First-principles data

| Formula | Symmetry | System | Theory | Remark | Result |
|---|---|---|---|---|---|
| 1T-FeCl2 | P-3m1 | sheet, 2 layers | rev-vdW-DF2 | - | magnetic moment per atom 1.33 μB per atom |
| NbHfC$_2$ | P4/mmm, #123 | neutral Hf on the Nb site, 32-atom simulation cell, with respect to the elemental phases | r²SCAN | doubtful | energy of formation -1.01 eV |